orthorhombic Ga3PSe3 [Pmn21] was studied in DFT-r2SCAN, where its B0 equals 45 GPa.
Within r2SCAN+U, cubic Cu5FeO8 [F-43m] is found to have a formation energy per atom of -0.80 eV per atom.
In2SiO5 [Pnnm] was studied in HSE06, of the electrons alone, at long wavelengths, where its birefringence equals 0.035 and its optical refractive index equals 1.732.
Within the Boltzmann equation for a metal (on r2SCAN's electron-phonon coupling, with PBEsol's spin-orbit correction), tetragonal RhPb2 [I4/mcm] is found to have an electron MFP at 300 K (r²SCAN, incl. SOC correction if any) of 4.0 nm, a ρph(300 K) from r2SCAN with any SOC correction of 57.81 μΩ·cm, an electrical resistivity of a square nanowire 8 nm wide at 300 K (r2SCAN, with any SOC correction) of 71.9 μΩ·cm, a Drude momentum relaxation time of electrons at 300 K in r2SCAN, with any spin-orbit coupling correction included of 6.2 fs, a resistivity anisotropy ρ_max/ρ_min of 1.43 and an electrical resistivity due to phonon scattering at 300 K along the least resistive direction of 52.00 μΩ·cm.